Q: What does DFT-r2SCAN give for Se_{Cu} in orthorhombic strontium copper oxide SrCu₂O₂ in #70 (1 in 12)?
A: The substitution energy is 0.96 eV.

Q: What does DFT (LDA) give for the (10-10) surface of Ru2Ir in P-3m1 (9.4 Å film)?
A: The density of states within about 0.2 eV of the Fermi level is 1.318 states/eV per atom.